DFT results

Crystal & Symmetry & System & Method & Strain energy E$_s$ [meV atom⁻¹] & Uniaxial stress (+ tensile, − compressive) [GPa] \\
\hline
Fe$_2$Co$_3$Ni$_3$ & #69 & under uniaxial strain of -3% in the [010] direction & EAM (force field) & 1.725 & -1.424 \\